Computed values

r2SCAN meta-GGA run on HfZrO4 (Pc), Fe on Hf's site, net spin 5 μB at charge +1 and 6 μB at charge 0 (remark: the same atoms are lower as another defect; the spin is unsure; a lower electronic state was found; the host also self-traps holes; such energies were too low in their lab check) finished: vertical photoionization energy for hole emission from charge state +1 = 1.66 eV
r2SCAN meta-GGA run on quartz-type GeO2, oxygen-site fluorine (FO), N↑ − N↓ equivalent to 0 μB at q = +1 and 1 μB at q = 0 (remark: one charge is never the lowest (negative U); such energies were too low in their lab check) finished: vertical photoionisation energy for electron release from charge state 0 = 2.80 eV, Eem^vert (h⁺ capture, initial q = 0) = 1.42 eV
DD-r2SCAN run on cubic Y2O3 (Ia-3), Ni on Y's site, on the Y site with 6 O neighbours at a mean 2.28 Å, net spin 2 μB at charge -1 and 1 μB at charge -2, in a metastable form at charge -1 (remark: such values missed their lab check) finished: vertical photoionisation energy for electron release from charge state -2 = 2.96 eV
HSE06 hybrid DFT run on m-ZrO2, zirconium-site lanthanum (LaZr), N↑ − N↓ equivalent to 1 μB at q = 0 and 0 μB at q = -1 (remark: the same atoms are lower as another defect; the host also self-traps holes; such energies were too low in their lab check) finished: vertical photoionization energy for hole emission from charge state 0 = 2.35 eV
r2SCAN meta-GGA run on tetragonal SrTiO3 (I4/mcm), titanium-site rhenium (ReTi), N↑ − N↓ equivalent to 0 μB at q = +3 and 1 μB at q = +2 (remark: depends on the cell's size; may include a distortion of the host itself; such energies were too low in their lab check) finished: vertical photoionisation energy for electron release from charge state +2 = 1.50 eV, Eem^vert (h⁺ capture, initial q = +2) = 0.80 eV
r2SCAN meta-GGA run on monoclinic HfO2, hafnium-site indium neighboring hafnium-site niobium (InHf–NbHf), M_tot = 1 μ_B at q = -1, M_tot = 2 μ_B at q = -2, metastable state at q = -1 (remark: the pair isn't bound at some charges; such energies were too low in their lab check) finished: vertical photoionisation energy for electron release from charge state -2 = 1.41 eV
HISS run on α-Al2O3, aluminum-site silicon (SiAl), N↑ − N↓ equivalent to 0 μB at q = +1 and 1 μB at q = 0 (remark: one charge is never the lowest (negative U); such values missed their lab check) finished: vertical photoionisation energy for electron release from charge state 0 = 4.23 eV, Eem^vert (h⁺ capture, initial q = 0) = 5.21 eV
HSE06 hybrid DFT run on bixbyite In2O3, oxygen-site fluorine neighboring the indium vacancy (FO–VIn), In site with 6 O ligands, mean bond length 2.19 Å, net spin moment 1 μB when the charge is -1 and 0 μB when it is -2 (remark: one charge is never the lowest (negative U); such energies were too low in their lab check) finished: vertical photoionisation energy for electron release from charge state -2 = 1.93 eV
HISS run on α-quartz SiO2 (P3221), C on Si's site next to Ge on Si's site, net spin 1 μB at charge -1 and 0 μB at charge -2 (remark: one charge is never the lowest (negative U); the same atoms are lower as another defect; such values missed their lab check) finished: vertical photoionisation energy for electron release from charge state -2 = 3.76 eV, Eem^vert (h⁺ capture, initial q = -2) = 5.21 eV